DFT results

GaBP2 (P-4m2) | PBE (remark: without LO-TO splitting) | highest optical phonon frequency at Γ 664 cm⁻¹
Fe3CoPt3Ni5 (Pmmm), under +1.5% shear between [001] and [100] | EAM (force field) | strain energy 0.821 meV per atom | stress in shear 1.488 GPa
CaRh2 (Fd-3m) | WC | theoretical band gap Eg 0.0 eV; vs experiment: band gap = 0 eV (C15, a metal, no gap)
ZrSi3O8 (P3m1) | MACE-MPA-0 (machine-learned potential) | ΔHf -3.0 eV per atom